Calculated properties

In experiments on undoped CdS (P63mc), the band gap is 2.42 eV (bulk). Calculations on a Ti_Cd center in hexagonal CdS (Ti doping level: 12.5%) with HSE yield a calculated width of the largest electronic gap close to E_F of 1.654 eV, a calculated E_LUMO − E_HOMO of 0.297 eV, a total spin moment per cell of 2 Bohr magnetons and a highest spin moment of any atom of 1.459 Bohr magnetons.
With PET-OMat-S (machine-learned potential), we obtain for In substituting for Zr in Zr4Co7Ge6 [Im-3m] (1 in 8) a ΔE_sub of 2.65 eV.
Calculations on SiGeC3 [#8] with HSE (remark: doubtful: it includes the strain energy of another functional's geometry) yield a ΔH_mix relative to Si2C3 (Cm) and Ge2C3 (Cm) of -0.808 meV per atom.
Calculations on a Ti_Mo center in intermetallic V3W3Mo [#2] (on 1 of 4 sublattice sites) with GGA-PBEsol yield a near-Fermi-level density of states (DOS, window half-width ≈ 0.4 eV) of 0.861 states/eV per atom.